Calculated properties

According to r²SCAN+rVV10, a single Au atom adsorbed on Ru(0001) at a biaxial strain of −1.5% (remark: the program warned about an electronic state) has a ΔE(hcp − fcc) of -0.011 eV.